a (001) superlattice of perovskite SrTiO3 and BaTiO3, 1 and 1 cation planes in turn, stress-free, space group Cm, pseudocubic axes a ≤ b, single domain at 0 K and fixed strain | LDA (remark: the same calculation in r2SCAN+rVV10 missed its lab check; functionals disagree over twofold along one direction; the cell is polar, so this may be a frozen ferroelectric's response; omits the quantum motion that keeps real SrTiO3 non-polar) | min. principal dielectric constant (static) 128 | middle eigenvalue of ε_static 247 | largest principal component of the total (electronic + ionic) static dielectric tensor 309
rutile-type TiO₂ with 2 substitutional Sc on the Ti sublattice and 1 vacancy on the O sublattice per 8-formula-unit cell, lowest arrangement found, (101) film clamped to the lattice of MoO2, space group P1, the ideal rutile cell's axes, single domain at 0 K and fixed strain | PBEsol (remark: the same calculation in r2SCAN+rVV10 missed its lab check; undoped rutile TiO2 comes out much too soft) | min. principal dielectric constant (static) 18.1 | middle eigenvalue of ε_static 40.1 | largest principal component of the total (electronic + ionic) static dielectric tensor 78.5
perovskite compound LaAlO₃, (110) film at +2% biaxial strain, space group C2/c, pseudocubic axes a ≤ b, single domain at 0 K and fixed strain | r2SCAN+rVV10 with PBEsol's Born charges and ε∞ (remark: not checked against measurements) | min. principal dielectric constant (static) 25.3 | middle eigenvalue of ε_static 29.0 | largest principal component of the total (electronic + ionic) static dielectric tensor 32.5
rutile TiO2 with 2 Y for Ti and 1 O vacancy in 8 formula units, lowest arrangement found, (110) film clamped to the lattice of MoO2, space group C2, the ideal rutile cell's axes a ≤ b, single domain at 0 K and fixed strain | LDA (remark: the same calculation in r2SCAN+rVV10 missed its lab check; the rutile cell is partly reconstructed; functionals give different space groups; for one orientation of the dopants; undoped rutile TiO2 comes out much too soft) | min. principal dielectric constant (static) 10.1 | middle eigenvalue of ε_static 24.3 | largest principal component of the total (electronic + ionic) static dielectric tensor 73.4
BaTiO₃ in the perovskite structure with 1 vacant Ti site and 2 vacant O sites for every 8 formula units, lowest arrangement found, stress-free, space group Cm, pseudocubic axes a ≤ b ≤ c, single domain at 0 K and fixed strain | r2SCAN+rVV10 with PBEsol's Born charges and ε∞ (remark: this method missed its lab check; the cell is polar, so this may be a frozen ferroelectric's response) | min. principal dielectric constant (static) 34.8 | middle eigenvalue of ε_static 62.7 | largest principal component of the total (electronic + ionic) static dielectric tensor 82.0
perovskite compound CaTiO₃, (111) film at 0% biaxial strain, space group Pmn21, pseudocubic axes a ≤ b ≤ c, single domain at 0 K and fixed strain | PBEsol (remark: the same calculation in r2SCAN+rVV10 missed its lab check; functionals disagree over twofold along one direction; functionals disagree on whether it's polar; the cell is polar, so this may be a frozen ferroelectric's response; r2SCAN+rVV10 overestimates undoped CaTiO3's permittivity) | min. principal dielectric constant (static) 256 | middle eigenvalue of ε_static 303 | largest principal component of the total (electronic + ionic) static dielectric tensor 310
perovskite compound SrTiO₃, (111) film at -1% biaxial strain, space group P-1, pseudocubic axes a ≤ b ≤ c, single domain at 0 K and fixed strain | LDA (remark: the same calculation in r2SCAN+rVV10 missed its lab check; functionals disagree over twofold along one direction; functionals disagree on whether it's polar; the soft mode is very sensitive to the pseudopotentials; omits the quantum motion that keeps real SrTiO3 non-polar) | min. principal dielectric constant (static) 244 | middle eigenvalue of ε_static 255 | largest principal component of the total (electronic + ionic) static dielectric tensor 408
rutile-type TiO₂ with 1 Ca on the Ti sublattice and 2 F on the O sublattice per 8-formula-unit cell, lowest arrangement found, stress-free, space group P1, the ideal rutile cell's axes a ≤ b, single domain at 0 K and fixed strain | LDA (remark: the same calculation in r2SCAN+rVV10 missed its lab check; the cell is polar, so this may be a frozen ferroelectric's response; undoped rutile TiO2 comes out much too soft) | min. principal dielectric constant (static) 59.5 | middle eigenvalue of ε_static 62.3 | largest principal component of the total (electronic + ionic) static dielectric tensor 66.8
perovskite compound BaTiO₃, (111) film at +2% biaxial strain, space group Cm, pseudocubic axes a ≤ b ≤ c, single domain at 0 K and fixed strain | LDA (remark: the same calculation in r2SCAN+rVV10 missed its lab check; the cell is polar, so this may be a frozen ferroelectric's response) | min. principal dielectric constant (static) 30.6 | middle eigenvalue of ε_static 50.5 | largest principal component of the total (electronic + ionic) static dielectric tensor 63.6
perovskite compound BaZrO₃, (110) film at -2% biaxial strain, space group Imma, pseudocubic axes a ≤ b, single domain at 0 K and fixed strain | LDA (remark: not checked against measurements) | min. principal dielectric constant (static) 34.1 | middle eigenvalue of ε_static 40.9 | largest principal component of the total (electronic + ionic) static dielectric tensor 47.4
TiO₂:N,H (rutile, 1 N_O + 1 H_i in 16 f.u.), lowest arrangement found, stress-free, space group Cm, the ideal rutile cell's axes a ≤ b, single domain at 0 K and fixed strain | r2SCAN+rVV10 with PBEsol's Born charges and ε∞ (remark: this method missed its lab check; the rutile cell can't hold a distortion that may lower it; the cell is polar, so this may be a frozen ferroelectric's response; undoped rutile TiO2 comes out much too soft) | min. principal dielectric constant (static) 140 | middle eigenvalue of ε_static 216 | largest principal component of the total (electronic + ionic) static dielectric tensor 307
perovskite SrTiO3 with 3 Zr for Ti in 8 formula units, one quasi-random cell, stress-free, space group P1, pseudocubic axes a ≤ b ≤ c, single domain at 0 K and fixed strain | r2SCAN+rVV10 with PBEsol's Born charges and ε∞ (remark: this method missed its lab check; the cell is polar, so this may be a frozen ferroelectric's response; omits the quantum motion that keeps real SrTiO3 non-polar) | min. principal dielectric constant (static) 54.5 | middle eigenvalue of ε_static 69.8 | largest principal component of the total (electronic + ionic) static dielectric tensor 79.4
perovskite SrTiO3 with 4 Ca for Sr in 8 formula units, one quasi-random cell, (001) film at +1% biaxial strain, space group Pm, pseudocubic axes a ≤ b, single domain at 0 K and fixed strain | PBEsol (remark: the same calculation in r2SCAN+rVV10 missed its lab check; the perovskite cell's tilts and polarity may come from its cation order; for one orientation of the dopants; the cell is polar, so this may be a frozen ferroelectric's response; omits the quantum motion that keeps real SrTiO3 non-polar) | min. principal dielectric constant (static) 34.9 | middle eigenvalue of ε_static 95.1 | largest principal component of the total (electronic + ionic) static dielectric tensor 114
anatase TiO2 with 1 Hf for Ti in 8 formula units, (101) film at +2% biaxial strain, space group P1, the ideal anatase cell's axes, single domain at 0 K and fixed strain | r2SCAN+rVV10 with PBEsol's Born charges and ε∞ (remark: this method missed its lab check; the cell is polar, so this may be a frozen ferroelectric's response) | min. principal dielectric constant (static) 27.0 | middle eigenvalue of ε_static 58.8 | largest principal component of the total (electronic + ionic) static dielectric tensor 101
periodic (110) heterostructure of alternating SrTiO₃ and CaZrO₃ perovskite layers, 1 and 1 cation planes in turn, stress-free, space group Ccc2, pseudocubic axes a ≤ b, single domain at 0 K and fixed strain | PBEsol (remark: the same calculation in r2SCAN+rVV10 missed its lab check; the cell is polar, so this may be a frozen ferroelectric's response; omits the quantum motion that keeps real SrTiO3 non-polar) | min. principal dielectric constant (static) 24.7 | middle eigenvalue of ε_static 48.4 | largest principal component of the total (electronic + ionic) static dielectric tensor 54.7
periodic (001) heterostructure of alternating SrTiO₃ and BaZrO₃ perovskite layers, 2 and 2 cation planes in turn, stress-free, space group Pc, pseudocubic axes a ≤ b, single domain at 0 K and fixed strain | r2SCAN+rVV10 with PBEsol's Born charges and ε∞ (remark: this method missed its lab check; the cell is polar, so this may be a frozen ferroelectric's response; omits the quantum motion that keeps real SrTiO3 non-polar) | min. principal dielectric constant (static) 27.5 | middle eigenvalue of ε_static 36.7 | largest principal component of the total (electronic + ionic) static dielectric tensor 49.0